Simulation summary

Calculations on CaIrO3-type gallium oxide in Cmcm, No. 63 with DFT-r2SCAN yield a mass density of 6.714 g/cm^3, a mean nearest-neighbour (NN) spacing of 1.956 Å, an a of 2.782 Å, a unit-cell edge length b of 9.266 Å, a lattice parameter c of 7.193 Å and a first-shell ⟨d⟩ at the Ga site of 2.108 Å. In the lab, Ga2O3 (alpha, R-3c) shows a density of 6.44 g/cm³.
With rev-vdW-DF2, we obtain for La4SiGeBr4 in P2/m (remark: doubtful) an electron band mass of 0.34 m₀.